Simulation summary

According to mBEEF, the monoclinic YMoN3(110) surface (P2_1/m) (6.0 Å film) has an ionization energy of 5.78 eV.

At the r2SCAN meta-GGA level, the (001) surface of orthorhombic EuH2 (europium dihydride) (Pnma) (6.9 Å film) shows an ionization energy of 2.06 eV.